a (010)-oriented CoNiSi surface (Pnma) (thickness t = 3.6 Å) was studied in DFT-PBEsol, where its ⟨d_NN⟩ equals 2.301 Å, its film thickness (nucleus to nucleus) equals 2.329 Å and its minimum interatomic distance equals 2.255 Å.
The (11-20) surface of Al2PSb (P3m1) (6.1 Å film) was studied in DFT-PBEsol, where its ⟨d_NN⟩ equals 2.418 Å, its film thickness (nucleus to nucleus) equals 4.907 Å and its minimum interatomic distance equals 2.317 Å.
Within DFT-PBEsol, a (0001)-oriented scandium oxide surface (R-3c) (thickness t = 7.1 Å) is found to have a ⟨d_NN⟩ of 2.025 Å, a film thickness (nucleus to nucleus) of 4.604 Å and a minimum interatomic distance of 1.953 Å.
Within DFT (LDA), the (001) surface of FeB-type TiSi (Pnma) (4.9 Å film) is found to have a ⟨d_NN⟩ of 2.437 Å, a film thickness (nucleus to nucleus) of 4.283 Å and a minimum interatomic distance of 2.356 Å.